Calculated properties

Zr2GaS4 (P2/m) by PBEsol (remark: without LO-TO splitting) → highest zone-center phonon frequency 341 cm⁻¹